DFT results

Task: estimate the PET-OMat-S (machine-learned potential) result for Hf4CN2 (I4/mmm, No. 139).
Answer: elastic constant C44 115.0 GPa, Poisson's ratio (Hill average) 0.256, longitudinal speed of sound in a polycrystal 5.314 km/s, transverse speed of sound in a polycrystal 3.042 km/s and elastic Debye temperature 421.4 K

Task: estimate the MACE-MPA-0+D3(BJ) (machine-learned potential) result for Sr3ZrTi2O9 (P-3m1, No. 164).
Answer: elastic constant C44 108.8 GPa, highest zone-centre vibration of the computed cell 842.8 cm⁻¹, Poisson's ratio (Hill average) 0.253, longitudinal speed of sound in a polycrystal 7.695 km/s, transverse speed of sound in a polycrystal 4.427 km/s and elastic Debye temperature 625.5 K

Task: estimate the MACE-MPA-0 (machine-learned potential) result for Pb6SeTe5 (P-3m1).
Answer: elastic constant C44 30.59 GPa, Poisson's ratio (Hill average) 0.275, longitudinal speed of sound in a polycrystal 2.916 km/s, transverse speed of sound in a polycrystal 1.624 km/s and elastic Debye temperature 165.4 K

Task: estimate the SevenNet-l3i5 (machine-learned potential) result for WSiC2 (R3m, No. 160).
Answer: elastic constant C44 46.69 GPa and Poisson's ratio (Hill average) 0.365